Computed values

We ran DFT-HSE06 on the B_Al-S_N associate in wurtzite aluminum nitride (P63mc, #186) (charge 0, spin 1/2, about Cs symmetry, nucleus: Al with 4 N at 1.90 to 1.93 Å, 3.12 Å from the atom with the most spin, mean of 2 alike) (remark: this charge is never the stable one; the isotropic part lacks core polarization) and found that its isotropic ²⁷Al HFCC is 25.9 MHz and its ²⁷Al anisotropic hyperfine constant b (A∥ = a + 2b) is 1.69 MHz.
We ran DD-r2SCAN on a vanadium substitutional on Si adjacent to H in an interstitial position in 4H-silicon carbide (most favourable atomic arrangement for each defect charge) (remark: not checked against measurements) and found that its charge-state transition level (1+/2+) referenced to the VBM is 0.78 eV, its pressure coefficient of ε(+2/+1) − E_V is 4 meV/GPa and its d[E_C − ε(+2/+1)]/dP is -1 meV/GPa.
When the HfSSe/SnS2 heterobilayer (HfSSe on top, Se-Hf-S from the bottom) with the top layer slid 5/6 of the long cell diagonal from AbC CbA stacking (AbC AcB at 1/3, sites lettered bottom first, anions capitalized, common strained lattice) is calculated with r2SCAN+rVV10 (remark: not checked against measurements), the stacking energy with respect to AbC AcB is 39.20 meV per unit cell, the van der Waals gap (distance between facing atomic planes) is 3.480 Å and the ΔV (top vacuum − bottom vacuum) is -7.0 mV.
We ran HSE06 ΔSCF on r2SCAN+rVV10 geometries on a Mg atom (in C5H5MgO3; bonded to C, and to 3 O of the surface) of the adsorbed product of the step O-Mg(C5H5)* + O3 → O-Mg(C5H5O3)* (earlier: MgCp2 binds at O-H and loses Cp as CpH) on (111) facet of MgO, hydroxylated to 13.1 bridging OH per nm² (at a coverage of 1.09/nm²) (remark: its lab check passed, but had no case like this; its calibration, in a metal, may not carry over; the product may have lower forms) and found that its E_B(Mg 2p3/2) (adsorbate-free surface E_vac = 0, calibrated to one experimental line) is 52.21 eV.
We ran DFT-r2SCAN on the N_O defect in zircon (ZrSiO4) (net magnetization 0 μB (q = +5), 1 μB (q = +4), metastable geometry for q = +4) (remark: it has rearranged away from the named sites; the same atoms are lower as another defect; an unsure charge correction; this method missed its lab check) and found that its charge-state transition level (4+/5+) referenced to the VBM is 1.41 eV and its charge-state transition level (4+/5+) under the CBM is 3.82 eV.
When Cl on O's site next to Si on Zr's site in monoclinic ZrO2 (P21/c) (charge 0, spin 1/2, on the O site with 3 Zr at a mean 2.09 Å, about C1 symmetry, nucleus: Zr with 7 O at 2.05 to 2.31 Å, 3.3 Å from the atom with the most spin) is calculated with DFT-HSE06 (remark: hardly checked against measurements for such a metal; this charge is never the stable one; much of the isotropic part may be the PAW potential's error; the isotropic part is numerically unsure by about 3 MHz; the orbital term is left out, and may be large; the isotropic part lacks core polarization), the ⁹¹Zr hyperfine interaction tensor eigenvalue closest to zero is 6.59 MHz, the intermediate-magnitude principal value of the ⁹¹Zr hyperfine tensor is 9.15 MHz and the largest-magnitude principal value of the ⁹¹Zr hyperfine tensor is 11.0 MHz.
When CH3OH(ads) → CH3O(ads) + H(ads) on acetylacetonate-covered Rh(211) (1.7 ligands/nm²) (1.78 nm² cell, acac: acetylacetonate) is calculated with RPBE//rev-vdW-DF2 (remark: the barrier may be too high, as the path starts above the reactants' lowest state; the clean surface's cell may differ in width), the transition-state energy relative to that on the clean surface, both referenced to the gas phase is 0.22 eV.
We ran r2SCAN on HSE06 geometries on the Si_B-v_B associate in h-boron nitride (P63/mmc, #194) (at the measured lattice, charge -1, spin 1/2, about C1 symmetry, nucleus: B with 3 N at 1.40 to 1.47 Å, 1.4 Å from the atom with the most spin) (remark: in a test radical the isotropic part was over 25% off the all-electron value) and found that its ¹¹B isotropic HFCC is -12.7 MHz and its axial part b of the boron-11 hyperfine tensor (where A∥ = a + 2b) is 4.54 MHz.
When a C atom (bonded to 3 C) of intact adsorbed Pt(MeCp)Me3 on adsorbate-free Ge(100) with buckled Ge-Ge dimers in a p(2×2) arrangement (at a coverage of 0.78/nm²) is calculated with HSE06 ΔSCF on r2SCAN+rVV10 geometries (remark: not checked against measurements; partly dissociated, with a bond stretched by over 18%; at best metastable, as a reacted form is lower; less sure, as electrons probably drifted into a level that the hole pulls down), the core-level C 1s binding-energy shift (relative to C bonded to 3 C and Pt in gaseous Pt(MeCp)Me3) is -1.29 eV.
We ran r2SCAN on r2SCAN+rVV10 geometries on a surface O atom (bonded to 3 Mo, and to Zr of the adsorbate; 0.2 Å above the adsorbate-free surface's top heavy atom; one of 2 alike) beside reacted Zr(NEtMe)4 (split into C9H24N3Zr (on Mo and O) and C3H8N (on Mo)) on Mo(110), with half a layer of O in threefold hollows (2×1) (coverage 0.55 per nm²) (remark: other products may be lower) and found that its Bader atomic charge q(O) in the electronic ground state is -1.19 e, its q_Bader(O) with the core hole (hole charge included) is -0.80 e and its peak-to-peak variation of the initial-state oxygen 1s shift among like atoms is 0.07 eV.
We ran rev-vdW-DF2 on an ordered monolayer of the amine C8H19N (R-NH2 → RNH2*, R = octyl) on unmodified silver (111) (molecular coverage 5.56 nm⁻², 2 per periodic cell) (remark: not checked against measurements; not every molecule is bonded to the surface) and found that its reaction energy per molecule relative to the uncoated surface and gas-phase molecules (negative = favorable) is -1.14 eV and its monolayer formation energy per unit area from the uncoated surface and the gas (negative if favourable) is -6.3 eV/nm².
We ran DFT-r2SCAN on an O atom (bonded to 1 Ga and 2 Zn at 1.77 to 1.96 Å) in amorphous GaZnO_x (Ga/Zn = 1/2) (no defects, quench #5) (remark: such values missed their lab check; a learned potential made the glass; the sign means little, as η is near 1) and found that its ¹⁷O NMR quadrupolar coupling parameter C_Q is -4.89 MHz and its η (EFG) is 0.91.
We ran r2SCAN molecular dynamics on one impact of a neutral 25 eV Ar atom on SiO2 (α-cristobalite) (101) with 2.4 (CH3)3SiO– and 2.4 OH per nm² (along the surface normal, aiming point 0.1 Å from the uppermost Si atom, trajectory missing H 2.2 Å above the top by 0.87 Å and C 1.2 Å above the top by 1.28 Å, 0 K slab, depth d > 0 below the host's highest atom, d < 0 above it) (remark: the total energy wasn't well conserved; one trajectory, not a mean) and found that its E_kin,slab(t = 251.2 fs) is 6.63 eV and its E_kin,slab(t = 373.1 fs) is 5.19 eV.
We ran harmonic transition-state theory on rev-vdW-DF2 on the reaction Pt(CH3)2(CO)2* → Pt(CH3)(CO)2* + CH3* on Si-terminated PtSi(011) (axes b < a < c) precovered with 2.5 H per nm² (1.58 nm² surface supercell) (remark: this method missed its lab check on clean surfaces' barriers; may be too fast, as any rise to the separated fragments isn't counted) and found that its log₁₀ of the reaction probability per gas-surface collision at 300 °C, without blocking by the layer is 0.0.
When a Ga atom (bonded to 4 O; 2.50 Å from the defect) at interstitial H (charge -1; as a hydroxyl; nearest metals Zn at 2.4 Å, Ga at 2.5 Å, Ga at 2.6 Å, Zn at 2.6 Å and Ga at 2.9 Å) in amorphous GaZnO_x (Ga/Zn = 1/1) is calculated with DFT-r2SCAN (remark: such values missed their lab check; a learned potential made the glass; metals trap two of the electrons; the sign means little, as η is near 1), the nuclear quadrupole coupling constant C_Q of ⁷¹Ga is 18.3 MHz and the η (EFG) is 0.99.
When an In atom (bonded to 6 O at 2.05 to 2.38 Å) in glassy In2O3 (no defects, quench #6) is calculated with DFT-r2SCAN (remark: such values missed their lab check, which had only other elements; a learned potential made the glass), the QCC C_Q for In-115 is -252 MHz and the η (EFG) is 0.89.
We ran transition-state theory on ωB97M-V//r2SCAN+rVV10 on the reaction NH3(g) → NH2* + H* (dissociative adsorption) at two neighbouring top atoms (bare C and bare C) on otherwise H-covered diamond(111) (0.88 nm² cell) (remark: r2SCAN+rVV10 missed its lab check on barriers; a spin crossing wasn't calculated; a structure isn't fully relaxed; its electronic state is in doubt) and found that its decadic logarithm of the rate per available site in 1/s, from the gas phase over the barrier, at 1 Torr and 700 °C is 1.4, its decadic logarithm of the rate per available site in 1/s, from the gas phase over the barrier, at 1 Torr and 900 °C is 1.9 and its decadic logarithm of the rate per available site in 1/s, from the gas phase over the barrier, at 1 Torr and 1100 °C is 2.2.
When the Hf_Al-Si_Al associate in theta-alumina (charge +1, spin 1/2, on the Al site with 4 O at a mean 1.77 Å and the Al site with 6 O at a mean 1.93 Å, about Cs symmetry, nucleus: Al with 4 O at 1.76 to 1.79 Å, 2.99 Å from the atom with the most spin, mean of 2 alike) is calculated with DD-PBE0 on HSE06 geometries (remark: this charge is never the stable one), the ²⁷Al nuclear quadrupole coupling constant (NQCC) is -4.86 MHz and the Voronoi spin population of the atom is 0.086 electrons.
When the aqueous oxidation of the Si-Si bond of SiH(OH)2-SiH3 (a cluster model of silicon) by H2O2 with HF (3 further explicit waters, etchant at 1 mol/L, its parts already together, multistep oxidation) is calculated with ωB97M-V/SMD//B3LYP-D4 (remark: this method missed its lab check; the change with temperature is unreliable), the overall free-energy barrier ΔG‡ (80 °C, largest climb from the reactants or any earlier minimum) is 102.5 kJ/mol and the log10(k_Eyring/s⁻¹) per bond at 80 °C with 1 mol/L pre-associated etchant is -2.3.
We ran HSE06 on r2SCAN+rVV10 geometries on polar orthorhombic (Pca21) HfO2 with La on 6.25% of the cation sites and compensating vacancies on 1.56% of the O sites (clamped to the polar phase's (111) plane at -2% biaxial strain, in its own lowest orientation, one quasi-random Hf30La2O63 cell) (remark: not checked against measurements) and found that its relative energy (polar Pca2_1 film = 0) is -2.8 meV per formula unit.
When the dissociation of adsorbed CF2O into adsorbed CFO and F on Pt(111) is calculated with harmonic transition-state theory on RPBE//rev-vdW-DF2 (remark: the reactant is unbound in this method, so this means little), the log10 of the forward rate coefficient in s⁻¹ at 200 °C is 0.8, the log10 of the forward rate coefficient in s⁻¹ at 300 °C is 2.4 and the log10 of the forward rate coefficient in s⁻¹ at 400 °C is 3.6.
When the aqueous cleavage of the Si-N bond of Si(NH2)2(OH)-NHSiH3 (a cluster model of silicon nitride) by H3PO4 (2 further explicit waters, etchant at 1 mol/L, associative path) is calculated with PBE0-D3(BJ)/SMD//B3LYP-D4 (remark: this method missed its lab check), the Gibbs free energy of the third intermediate (adduct) relative to the separated reactants at 25 °C is -59.4 kJ/mol, the Gibbs free energy of the fourth transition state (Si-N bond cleavage) relative to the separated reactants at 25 °C is -36.6 kJ/mol and the Gibbs free energy of the product complex relative to the separated reactants at 25 °C is -58.0 kJ/mol.
When the band of the wag of PH2 bonded to Si (one mode per cell) at the reacting site after the step PH3(g) → PH2* + H* (at the two atoms of one dimer (bare Si and bare Si)) on clean Si0.25Ge0.75(001)(2×1) (2.5 nm² supercell) is calculated with DFT-PBEsol (remark: not checked against measurements; the product may have lower forms), the IR intensity per cell with the field normal to the surface is 1.3 km/mol.
When a single Ni atom adsorbed on monolayer 1T-PtSe2 is calculated with transition-state theory on rev-vdW-DF2 with r2SCAN+rVV10's prefactor (remark: the same calculation in r2SCAN+rVV10 missed its lab check on barriers), the rate constant k_hop(25 °C) per path, easiest direction is 4.8e+06 s⁻¹, the rate constant k_hop(100 °C) per path, easiest direction is 7.8e+07 s⁻¹, the rate constant k_hop(250 °C) per path, easiest direction is 1.9e+09 s⁻¹ and the rate constant k_hop(400 °C) per path, easiest direction is 1.1e+10 s⁻¹.
We ran DFT-HSE06 on the C_O-Nb_Hf associate in monoclinic hafnium oxide (P21/c, #14) (charge 0, spin 1/2, on the O site with 4 Hf at a mean 2.20 Å, about C1 symmetry, nucleus: O with 1 Nb at 2.03 Å and 2 Hf at 2.08 to 2.13 Å, 2.73 Å from the atom with the most spin) (remark: this charge is never the stable one) and found that its isotropic ¹⁷O hyperfine constant A_iso is -6.50 MHz, its ¹⁷O anisotropic HFCC A_aniso (A∥ = A_iso + 2A_aniso) is -2.92 MHz, its nuclear quadrupole coupling constant of ¹⁷O is -1.76 MHz, its quadrupole asymmetry parameter is 0.22, its Voronoi spin population of the atom is 0.016 electrons and its s contribution to the site's PAW-sphere spin magnetisation is 0.001 electrons.
When the transfer of one hydrogen atom from CH4* to the surface, leaving CH3*, on CoAl(110) (Al/Co-terminated, 4.4 preadsorbed AlCl/nm²) (0.91 nm² surface supercell) is calculated with harmonic transition-state theory on r2SCAN+rVV10//rev-vdW-DF2 (remark: the same calculation in rev-vdW-DF2 missed its lab check on clean surfaces' barriers; the program warned about an electronic state; the slab's lower magnetic state isn't used), the log10 of the forward rate coefficient in s⁻¹ at 200 °C is 5.3, the log10 of the forward rate coefficient in s⁻¹ at 300 °C is 6.2 and the log10 of the forward rate coefficient in s⁻¹ at 400 °C is 6.8.
When the Cd_Li defect in trigonal lithium niobate (chemical potentials referenced to the elemental phases) is calculated with r2SCAN with HSE06 band edges (remark: not checked against measurements), the formation energy ΔE_f with the Fermi level at the center of the bandgap is 1.78 eV and the thermodynamically stable charge state at E_F = E_VBM + E_g/2 is 1 e.
When the transition state for S diffusion into Ta(110) (θ_S = 1.6 atoms/nm², between the lowest energy minima in the depth ranges 0–2.15 Å and 2.15–4.3 Å) is calculated with rev-vdW-DF2 (remark: the saddle leads to a state with a displaced host atom), the Δz of S from the topmost clean-surface atoms (positive outward) is -1.63 Å, the S–Ta nearest-neighbour distance is 2.24 Å and the atoms-in-molecules (AIM) charge of sulfur is -1.35 e.
We ran r2SCAN-D4/SMD//B3LYP-D4 on the aqueous cleavage of the Sn-O bond of Sn(OH)3-OSn(OH)3 (a cluster model of SnO2) by HF (1 further explicit water, etchant at 1 mol/L, an alternative to the lowest path found, a path on which the metal first binds the new group) (remark: this method missed its lab check; the metal has fewer neighbors than in many solids, so may react far more easily than its film; the metal may hold too few waters; ωB97M-V's barriers on metals are below measured ones; forms with a further bridge, which can be much lower, were left out) and found that its overall free-energy barrier ΔG‡ (25 °C, largest climb from the reactants or any earlier minimum) is 54.2 kJ/mol.
We ran rev-vdW-DF2 on the band of the antisymmetric C-H stretch of CH3 bonded to C (the higher in wavenumber of 2 such; 2 modes per cell) at the reacting site after the step Ru(dmbd)(CO)3 → Ru(dmbd)(CO)2* + CO* (dmbd = 2,3-dimethylbutadiene) on W(110) (clean) (1.1 nm² supercell) (remark: such values missed their lab check in r2SCAN+rVV10; the product may have lower forms) and found that its intensity-weighted harmonic frequency ΣI_iω_i/ΣI_i is 3042 cm-1.
When Mo-site Ti in amorphous Mo2C (averaged over the different sites) is calculated with RPBE on r2SCAN geometries (remark: not checked against measurements; a learned potential made the glass), the E_f of the substitutional defect relative to bulk Ti and bulk Mo is -0.99 eV.
We ran r2SCAN+rVV10//rev-vdW-DF2 on SiH2CH3 on Si-terminated NiSi2(111) with 5.2 preadsorbed CH3 per nm² (1.15 nm² surface supercell) (remark: the same calculation in rev-vdW-DF2 missed its lab check on clean surfaces) and found that its E_form (ref. CH4(g), SiH4(g), H2(g)) is -0.33 eV and its adsorption energy difference from the bare surface (positive if weaker) is 0.25 eV.